Computed values

We ran r2SCAN on diamond (Fd-3m) with N on 1.56% of the C sites (2.8×10²¹ cm⁻³) (periodic array of neutral dopants, at the undoped r2SCAN lattice, site symmetry 3m, no spin-orbit coupling) (remark: not checked against measurements) and found that its ΔE on doping, lowest split VBM level (minority spin) is -0.099 eV, its minority-spin spectral weight of the lowest level of the split valence band edge is 66 %, its energy of the second-lowest minority-spin VBM-derived level relative to the undoped VBM is 0.171 eV and its host VBM character of the second-lowest VBM-derived minority-spin level is 30 %. We ran LAK on r²SCAN geometries on β-Ga2O3 (C2/m) with La on 4.17% of the Ga sites (1.6×10²¹ cm⁻³) (periodic array of neutral dopants, site beside 6 O, at the undoped r2SCAN lattice, site symmetry m, no spin-orbit coupling) (remark: not checked against measurements) and found that its change in energy with doping of the lowest level arising from valence band edge splitting is -0.061 eV, its spectral weight of the lowest sublevel of the split valence band edge is 7 %, its shift of the second-lowest VBM sublevel (doped − undoped) is 0.002 eV and its spectral weight (SW) of the second lowest of the levels split from the top of the valence band is 73 %. When Si-doped InP (F-43m, 6.1×10²⁰ cm⁻³, 3.12% of P sites substituted) (periodic array of neutral dopants, at the undoped r2SCAN+rVV10 lattice, no spin-orbit coupling) is calculated with LAK on r²SCAN geometries (remark: not checked against measurements), the change in energy with doping of the lowest level arising from valence band edge splitting is -0.486 eV, the spectral weight of the lowest sublevel of the split valence band edge is 12 %, the shift of the second-lowest VBM sublevel (doped − undoped) is 0.153 eV and the spectral weight (SW) of the second lowest of the levels split from the top of the valence band is 87 %. We ran r2SCAN on tetragonal SnO2 (P42/mnm) with 4.17% of the Sn atoms replaced by Si (1.1×10²¹ cm⁻³) (periodic array of neutral dopants, at the undoped r2SCAN lattice, no spin-orbit coupling) (remark: not checked against measurements) and found that its change in energy with doping of the lowest level arising from valence band edge splitting is -0.285 eV, its spectral weight of the lowest sublevel of the split valence band edge is 12 %, its shift of the second-lowest VBM sublevel (doped − undoped) is 0.152 eV and its spectral weight (SW) of the second lowest of the levels split from the top of the valence band is 85 %.